Calculated properties

Ba<sub>3</sub>Fe<sub>3</sub>O<sub>14</sub>Si<sub>2</sub>Ta (space group P321, trigonal)
functional: r2SCAN+U and HSE06
highest polar LO phonon frequency: 1014 cm-1

NaCl-type holmium nitride
functional: r2SCAN with spin–orbit coupling
remark: The undoped crystal's own electrons and holes change the coefficient by 10 μV/K or more up to 10¹⁹ per cm³ at 600 K and up to 10²⁰ at 900 K, and the second set's often at heavier doping and lower temperature too. Those values, of which some even have their sign reversed, hang on the gap, and on giving electrons and holes the same relaxation time. r2SCAN usually makes a gap too narrow. In the DFT code and without spin-orbit coupling, HSE06 gives these bands a gap of 0.89 eV
intrinsic electron or hole concentration at room temperature: 8e+15 cm⁻³
intrinsic electron or hole concentration at 600 K: 1e+18 cm⁻³
intrinsic electron or hole concentration at 900 K: 7.3e+18 cm⁻³

sodium lanthanum sulfate (space group P-1, triclinic)
functional: HSE
optical permittivity ε<sub>opt</sub>: 2.71
refractive index n: 1.65
birefringence Δn: 0.068
sub-gap reflectivity R: 0.060
α<sub>el</sub>: 13.1 Å³ per formula unit

BaFSbSe<sub>2</sub> (space group P-1, triclinic)
functional: r2SCAN+rVV10
square root of the per-axis mean-square displacement (MSD) of Ba at 298 K: 0.109 Å
square root of the per-axis mean-square displacement (MSD) of Sb at 298 K: 0.132 Å
square root of the per-axis mean-square displacement (MSD) of Se at 298 K: 0.137 Å
square root of the per-axis mean-square displacement (MSD) of F at 298 K: 0.123 Å

Ca5Sb2Te2 (space group Cmce)
functional: r2SCAN+rVV10
lattice vibrational free energy at 50 K: 23 meV atom⁻¹
lattice vibrational free energy at 100 K: 17 meV atom⁻¹
lattice vibrational free energy at 200 K: -7 meV atom⁻¹
lattice vibrational free energy at 298 K: -43 meV atom⁻¹
lattice vibrational free energy at 600 K: -197 meV atom⁻¹
lattice vibrational free energy at 1000 K: -461 meV atom⁻¹

SnH<sub>5</sub>C<sub>2</sub>PO<sub>3</sub> (space group Cc, monoclinic)
functional: HSE
optical permittivity ε<sub>opt</sub>: 2.90
refractive index n: 1.70
birefringence Δn: 0.052
sub-gap reflectivity R: 0.067
α<sub>el</sub>: 12.3 Å³ per formula unit

magnesium manganese telluride Mg<sub>3</sub>MnTe<sub>4</sub> (space group P-4m2, tetragonal)
functional: r2SCAN+rVV10 and PBEsol+U
maximum squared thickness-shear coupling factor: 1.3 %
largest effective e<sub>31</sub> of a substrate-clamped film: 0.14 C/m²
energy harvesting figure of merit in the optimum orientation: 0.27 GPa

B<sub>6</sub>GdH<sub>24</sub>K<sub>3</sub> (space group P2<sub>1</sub>/c, monoclinic)
functional: r2SCAN and HSE06
optical permittivity ε<sub>opt</sub>: 2.51
vibrational part of the static dielectric constant: 4.49
refractive index n: 1.59
birefringence Δn: 0.009
sub-gap reflectivity R: 0.051
α<sub>el</sub>: 28.7 Å³ per formula unit